Computed values

| Formula | Symmetry | measured | Functional | Remark | Electron-phonon coupling constant λ | Transport electron-phonon coupling constant λ_tr | Logarithmic average phonon energy ω_log [meV] |
|---|---|---|---|---|---|---|---|
| RhZn | Pm-3m | - | RPBE | not checked against measurements | 0.217 | 0.225 | 12.8 |
| body-centered cubic Li | - | Li (phase not stated): electron–phonon coupling constant 0.45 (point-contact (transport-like) lambda, free-electron model, point-contact spectroscopy) | PBEsol | not checked against measurements | 0.456 | 0.542 | 15.5 |